Calculated properties

Crystal  Symmetry  System  lab value  Method  Remark  Result
NbTaN2  No. 57  2/2 SL  -  DFT-r2SCAN  -  volume 10.6 Å³/atom
TiY3O  No. 221  -  -  DFT-PBEsol  doubtful  net magnetic moment 0.15 μB/atom
Al2YLaO6  No. 123  2/2 SL  -  DFT-r2SCAN  -  volume 10.4 Å³/atom
BiMgBaH  No. 129  -  -  SOGGA  -  computed band gap 0.33 eV
ZnSiP2  R3m  -  ZnSiP2 (chalcopyrite, I-42d): density = 3.35 g/cm³ (pycnometric)  DFT-r2SCAN  -  density 3.380 g/cm³; mean distance to the nearest neighbour 2.243 Å; lattice constant a 3.782 Å; lattice constant c 18.49 Å; mean distance from Si to its 4 nearest neighbours 2.317 Å
NbTaTe4  No. 156  2/2 SL  -  r²SCAN+D3(BJ)  -  formation energy -0.46 eV/atom
Nb2Hf2C2SeS  No. 187  1/1 SL  -  r²SCAN+rVV10  -  density of states within about 0.4 eV of the Fermi level 0.352 states/eV per atom
Ru3WTi4  No. 123  -  -  DFT-HSE06  -  bulk modulus 232 GPa
Bi2SnAl2  No. 139  -  -  DFT-PBEsol  -  density of states within about 0.4 eV of the Fermi level 0.540 states/eV per atom
KCsCAs2  No. 12  2/2 SL  -  r²SCAN+D3(BJ)  doubtful  mean electron effective mass 1.37 m_e
Sc2SeSF2  No. 25  3/3 SL  -  DFT-HSE06  doubtful  hole mass (harmonic mean over directions) 0.484 m_e
ZnHg3SeSTe2  No. 156  1/1 SL  -  DFT-r2SCAN  -  computed band gap 0.00 eV
WBC  No. 13  2/2 SL  -  HISS  -  volume 8.8 Å³/atom
GaAlFe4Ti2  No. 123  1/1 SL  -  PET-OMat-S (machine-learned potential)  -  elastic constant C44 85.85 GPa; Poisson's ratio (Hill average) 0.253; longitudinal speed of sound in a polycrystal 6.211 km/s; transverse speed of sound in a polycrystal 3.571 km/s; elastic Debye temperature 508.9 K
In2AsP  No. 123  1/1 SL  -  GFN1-xTB (tight binding)  -  volume 19.6 Å³/atom
ZrSeS  No. 10  -  ZrSeS (P-3m1): band gap = 1.46 eV (single crystal, n-type, approximate)  r²SCAN+D3(BJ)  -  computed band gap 0.73 eV